r²SCAN gives Ga2CS (I-42d, no. 122) an elastic stiffness c13 of 84.19 GPa, an elastic stiffness c33 of 180.2 GPa, an elastic stiffness c44 of 94.73 GPa, a transverse elastic wave velocity in the polycrystal of 3.835 km/s and a Debye temperature from elastic constants of 504.7 K.

SOGGA11 predicts that AgSr2LiP2 (P-6m2, no. 187) has an elastic stiffness c13 of 20.87 GPa, an elastic stiffness c33 of 67.24 GPa, an elastic stiffness c44 of 31.13 GPa, a ν_H of 0.205, an aggregate compressional wave velocity V_P of 4.729 km/s and a transverse elastic wave velocity in the polycrystal of 2.879 km/s.

DFT-LDA predicts that InCo2Fe2 (R-3m, no. 166) has an elastic stiffness c13 of 130.4 GPa, an elastic stiffness c33 of 304.4 GPa, an elastic stiffness c44 of 63.94 GPa, a maximum local spin moment of 2.469 μB, a MCA energy (positive for easy-axis anisotropy) of 0.156 meV atom⁻¹ and a magneto-crystalline anisotropy energy (MAE) per volume (positive values favour an easy axis) of 2.078 MJ/m³.

DFT-LDA predicts that K2Na2PoSe (P4/nmm) has an elastic stiffness c13 of 17.53 GPa, an elastic stiffness c33 of 36.34 GPa, an elastic stiffness c44 of 10.47 GPa, a ν_H of 0.284, an aggregate compressional wave velocity V_P of 3.187 km/s and a transverse elastic wave velocity in the polycrystal of 1.749 km/s.

rVV10 gives TaSe2 (R3m) (at 6 GPa) an elastic stiffness c13 of 37.58 GPa, an elastic stiffness c33 of 131.8 GPa, an elastic stiffness c44 of 26.85 GPa and a ν_H of 0.286.

GGA-PBEsol gives Zn4CoMn5 (P4/mmm, no. 123) an elastic stiffness c13 of 131.0 GPa, an elastic stiffness c33 of 167.7 GPa, an elastic stiffness c44 of 128.6 GPa, a maximum local spin moment of 3.046 μB, a ν_H of 0.297 and an aggregate compressional wave velocity V_P of 5.505 km/s.

optPBE-vdW predicts that AlWMo2 (P4/mmm, no. 123) has an elastic stiffness c13 of 181.7 GPa, an elastic stiffness c33 of 306.7 GPa, an elastic stiffness c44 of 81.79 GPa, a ν_H of 0.345, an aggregate compressional wave velocity V_P of 5.471 km/s and a transverse elastic wave velocity in the polycrystal of 2.660 km/s.

HSEsol gives SnCuPd2 (P4/mmm, no. 123) an elastic stiffness c13 of 146.1 GPa, an elastic stiffness c33 of 222.3 GPa, an elastic stiffness c44 of 69.79 GPa, a ν_H of 0.349, an aggregate compressional wave velocity V_P of 4.696 km/s and a transverse elastic wave velocity in the polycrystal of 2.260 km/s.

HSE06+D3(BJ) predicts that Bi2OS2 (P4/nmm, no. 129) has an elastic stiffness c13 of 39.44 GPa, an elastic stiffness c33 of 94.98 GPa, an elastic stiffness c44 of 18.55 GPa and a ν_H of 0.301.

r²SCAN predicts that Hg2CdMgTe4 (I-42m, no. 121) has an elastic stiffness c13 of 33.95 GPa, an elastic stiffness c33 of 49.70 GPa, an elastic stiffness c44 of 19.54 GPa, a ν_H of 0.344, an aggregate compressional wave velocity V_P of 3.051 km/s and a transverse elastic wave velocity in the polycrystal of 1.489 km/s.

DFT-LDA gives Ni4Co (I4/m, no. 87) an elastic stiffness c13 of 206.6 GPa, an elastic stiffness c33 of 361.4 GPa, an elastic stiffness c44 of 172.0 GPa, a maximum local spin moment of 1.651 μB, a MCA energy (positive for easy-axis anisotropy) of -0.020 meV atom⁻¹ and a magneto-crystalline anisotropy energy (MAE) per volume (positive values favour an easy axis) of -0.321 MJ/m³. Experimentally, Co0.2Ni0.8 (alloy, Fm-3m) has a magnetic anisotropy constant of -0.0004 MJ/m³ (293 K, K1; composition in %).

r²SCAN gives AlIrCoTi (P4222, no. 93) an elastic stiffness c13 of 150.9 GPa, an elastic stiffness c33 of 299.1 GPa, an elastic stiffness c44 of 126.4 GPa, a maximum local spin moment of 1.336 μB, a ν_H of 0.283 and an aggregate compressional wave velocity V_P of 5.791 km/s.

vdW-DF3-opt2 gives SrBa2Cl6 (P-62m, no. 189) an elastic stiffness c13 of 27.92 GPa, an elastic stiffness c33 of 58.29 GPa, an elastic stiffness c44 of 21.94 GPa, a ν_H of 0.298, an aggregate compressional wave velocity V_P of 4.112 km/s and a transverse elastic wave velocity in the polycrystal of 2.205 km/s.

GGA-PBEsol gives Ni7Hf (P-6m2, no. 187) an elastic stiffness c13 of 143.6 GPa, an elastic stiffness c33 of 358.2 GPa, an elastic stiffness c44 of 63.74 GPa, a maximum local spin moment of 0.329 μB, a ν_H of 0.345 and an aggregate compressional wave velocity V_P of 5.343 km/s.

AM05 predicts that BiHf2As (R-3m, no. 166) has an elastic stiffness c13 of 89.74 GPa, an elastic stiffness c33 of 166.6 GPa, an elastic stiffness c44 of 77.94 GPa, a ν_H of 0.312, an aggregate compressional wave velocity V_P of 3.824 km/s and a transverse elastic wave velocity in the polycrystal of 1.998 km/s.

GGA-PBEsol predicts that CuMn4C2As (P-6m2, no. 187) (constrained to the Mn4AuC2As lattice) has an elastic stiffness c13 of 99.12 GPa, an elastic stiffness c33 of 207.2 GPa, an elastic stiffness c44 of 60.18 GPa, a maximum local spin moment of 2.134 μB, a ν_H of 0.293 and an aggregate compressional wave velocity V_P of 5.730 km/s.

GGA-PBEsol predicts that Ag2Sr (P6/mmm, no. 191) has an elastic stiffness c13 of 28.77 GPa, an elastic stiffness c33 of 42.85 GPa, an elastic stiffness c44 of 20.85 GPa, a ν_H of 0.320, an aggregate compressional wave velocity V_P of 3.243 km/s and a transverse elastic wave velocity in the polycrystal of 1.669 km/s.

GGA-PBEsol gives AlInTe2 (R-3m, no. 166) an elastic stiffness c13 of 31.53 GPa, an elastic stiffness c33 of 41.17 GPa, an elastic stiffness c44 of 24.61 GPa, a ν_H of 0.303, an aggregate compressional wave velocity V_P of 3.269 km/s and a transverse elastic wave velocity in the polycrystal of 1.738 km/s.

GGA-PBEsol predicts that Ir4Fe5 (I4/mmm, no. 139) (remark: not the ground state) has an elastic stiffness c13 of 167.3 GPa, an elastic stiffness c33 of 327.5 GPa, an elastic stiffness c44 of 202.3 GPa, a maximum local spin moment of 1.956 μB, a ν_H of 0.237 and an aggregate compressional wave velocity V_P of 5.308 km/s.

HSE predicts that Ni2AgSb (P4/mmm) has an elastic stiffness c13 of 128.9 GPa, an elastic stiffness c33 of 157.8 GPa, an elastic stiffness c44 of 57.76 GPa, a ν_H of 0.375, an aggregate compressional wave velocity V_P of 4.388 km/s and a transverse elastic wave velocity in the polycrystal of 1.965 km/s.

GGA-PBEsol gives Rb2GeBr4 (I4/mmm, no. 139) an elastic stiffness c13 of 8.55 GPa, an elastic stiffness c33 of 35.02 GPa, an elastic stiffness c44 of 4.28 GPa, a ν_H of 0.313, an aggregate compressional wave velocity V_P of 2.799 km/s and a transverse elastic wave velocity in the polycrystal of 1.460 km/s.

GGA-PBEsol predicts that Mg4CoCu3 (P4/mmm) has an elastic stiffness c13 of 66.33 GPa, an elastic stiffness c33 of 108.2 GPa, an elastic stiffness c44 of 71.87 GPa, a maximum local spin moment of 0.948 μB, a ν_H of 0.279 and an aggregate compressional wave velocity V_P of 5.256 km/s.

GGA-PBEsol gives VNbLi2S4 (P-6m2, no. 187) an elastic stiffness c13 of 39.55 GPa, an elastic stiffness c33 of 139.4 GPa, an elastic stiffness c44 of 54.99 GPa, a ν_H of 0.208, an aggregate compressional wave velocity V_P of 6.532 km/s and a transverse elastic wave velocity in the polycrystal of 3.967 km/s.

DFT-LDA gives CsScSSe (R3m) an elastic stiffness c13 of 32.66 GPa, an elastic stiffness c33 of 115.6 GPa, an elastic stiffness c44 of 34.53 GPa, a ν_H of 0.252, an aggregate compressional wave velocity V_P of 4.520 km/s and a transverse elastic wave velocity in the polycrystal of 2.601 km/s.